{"compound": "Ta2Mo2Co11Ni", "space_group": "Amm2", "method": "MACE-MPA-0 (machine-learned potential)", "isotropic shear modulus μ (Hill approximation) [GPa]": 105.8, "Young's modulus (Voigt–Reuss–Hill average) [GPa]": 275.4, "Poisson's ratio (Hill)": 0.301, "polycrystalline longitudinal sound velocity [km/s]": 5.815, "polycrystalline shear wave velocity [km/s]": 3.101, "Debye temperature from elastic constants [K]": 451.9}
{"compound": "tantalum carbide", "space_group": "P63mc", "method": "DFT (r2SCAN)", "remark": "doubtful", "N(E) within ~0.2 eV of EF [states/eV per atom]": 0.340}
{"compound": "ordered In0.5Ga0.5S", "space_group": "R3m", "method": "PBE+D3(BJ)", "remark": "doubtful", "static dielectric constant κ": 9.7}
{"compound": "Hf2ZrTiO8", "space_group": "Pmm2", "system": "at 4.5 GPa", "method": "HSE03", "theoretical Eg [eV]": 4.00}
{"compound": "TaNb4N5", "space_group": "Cm", "system": "-2% uniaxial strain along [001]", "method": "DFT (r2SCAN)", "N(E) within ~0.2 eV of EF [states/eV per atom]": 0.075, "energy difference ΔE with respect to the unstrained lattice [meV per atom]": 9.122, "uniaxial stress (tension positive) [GPa]": -13.33}
{"compound": "Ag5Cl3I2", "space_group": "Immm", "system": "+3% biaxial strain in the (001) plane", "method": "DFT-PBEsol", "electron band mass [m_0]": 0.20}
{"compound": "Sr2PdZnSi6", "space_group": "Cm", "system": "under 15 GPa pressure", "method": "DFT-PBE", "V/N [Å^3/atom]": 16.6}
{"compound": "Mg2GeSiO6", "space_group": "R3", "system": "(0001) in-plane biaxial strain of -3.6%, no out-of-plane cell relaxation", "method": "DFT-PBEsol", "average nearest-neighbour interatomic distance [Å]": 1.814, "shortest bond length from Si to its first coordination sphere [Å]": 1.740, "longest Si–neighbour distance in the first coordination sphere [Å]": 1.815}
{"compound": "Li2CoSe2", "space_group": "P-4m2", "method": "MACE-MPA-0 (machine-learned potential)", "remark": "not the ground state", "enthalpy of formation [eV/atom]": -0.68}
{"compound": "niobium disulfide", "system": "2D form, same cell size and shape as NbSe2", "method": "DFT (r2SCAN)", "remark": "without LO-TO splitting", "highest optical phonon frequency at Γ [cm⁻¹]": 374}
{"compound": "WMo2S6", "space_group": "Cm", "system": "-0.75% [010] uniaxial strain", "method": "GFN1-xTB (tight binding)", "remark": "doubtful: it relaxed to a cell whose proportions differ from the given one's by over 8%", "theoretical min. direct gap [eV]": 1.632}
{"compound": "Mo4S3Se3Te2", "space_group": "P3m1", "method": "PBE+D3(BJ)", "a-axis length [Å]": 3.276, "lattice parameter c [Å]": 25.46, "ρ [g/cm³]": 6.822, "average nearest-neighbour interatomic distance [Å]": 2.510}
{"compound": "spinel Y2CdS4", "space_group": "Fd-3m", "system": "+1% biaxial strain in the (001) plane, other dimensions held", "method": "DFT-PBEsol", "remark": "doubtful", "static dielectric constant κ": 14.7}
{"compound": "FeCo3", "space_group": "Pm-3m", "method": "EAM (force field)", "remark": "without LO-TO splitting", "highest optical phonon frequency at Γ [cm⁻¹]": 309}
{"compound": "VPtS2Se2", "system": "2D form, same cell size and shape as VSnS2Se2", "method": "DFT-PBE", "average nearest-neighbour interatomic distance [Å]": 2.455, "thickness d from the bottommost to the topmost atom [Å]": 2.920, "average nearest-neighbor distance at the 6-coordinate Pt site [Å]": 2.500}
{"compound": "Zn4InGaO7", "space_group": "P63/mmc", "method": "DFT-PBE", "V/N [Å^3/atom]": 12.3}